First-principles data

Calculations on the bond scission step Si(CH₃)₂(OC(CH₃)(CHC(CH₃)(O)))(ad) → Si(CH₃)(OC(CH₃)(CHC(CH₃)(O)))(ad) + CH₃(ad) at the (0001) face of Ru with harmonic transition-state theory on optB88-vdW//rev-vdW-DF2 (remark: the same calculation in rev-vdW-DF2 missed its lab check on barriers) yield a log10 of the forward rate constant in s⁻¹ (200 °C) of 9.9, a log10 of the forward rate constant in s⁻¹ (300 °C) of 10.4, a log10 of the forward rate constant in s⁻¹ (400 °C) of 10.8 and a log10 of the backward rate constant in s⁻¹ (300 °C, per site at unit coverages) of 6.6. Calculations on the reaction SiF4* → SiF3* + F* on Mo(111) with harmonic transition-state theory on r2SCAN+rVV10//rev-vdW-DF2 (remark: the same calculation in rev-vdW-DF2 missed its lab check on barriers; DFT didn't follow the whole path) yield a log10 of the forward rate constant in s⁻¹ (200 °C) of 11.7, a log10 of the forward rate constant in s⁻¹ (300 °C) of 11.8, a log10 of the forward rate constant in s⁻¹ (400 °C) of 11.9, a log10 of the backward rate constant in s⁻¹ (300 °C, per site at unit coverages) of -2.7 and a log10 of the reaction probability per collision from the gas (300 °C) of 0.0.